Simulation summary

Within PBE, trigonal BiBO2F2 [P3121, trigonal] is found to have a volume of 14.8 Å3/atom.

TlMn3AlO8 [Cm] was studied in r2SCAN+rVV10, where its volume equals 10.4 Å3/atom.

HgAu2Se2 [Cmce] was studied in r2SCAN+rVV10, where its volume equals 26.0 Å3/atom.

monoclinic CrFe4O8 [C2/m, monoclinic] was studied in r2SCAN+U, where its volume equals 10.9 Å3/atom.

triclinic ordered Na0.5Li1.5SO4 [P-1, triclinic] was studied in HSE06, where its volume equals 12.2 Å3/atom.

trigonal VMg2O3 [P-3m1, trigonal] was studied in r²SCAN, where its volume equals 9.5 Å3/atom.

orthorhombic TiScSi2 [Amm2, orthorhombic] was studied in r²SCAN, where its volume equals 16.4 Å3/atom.

tetragonal ordered Ba0.5Sr0.5Te2 [I422, tetragonal] was studied in r2SCAN+rVV10, where its volume equals 36.6 Å3/atom.